Compound, Space group, Case, Method, Result
ordered Ga₀.₅Al₀.₅As₀.₅Sb₀.₅, No. 25, (001) plane strained biaxially by -1%, DFT (PBE), longest distance from Al to its first shell of neighbours 2.651 Å; strain normal to the (001) plane 0.891 %
STeW, No. 160, -, optB88-vdW, formation energy -0.47 eV/atom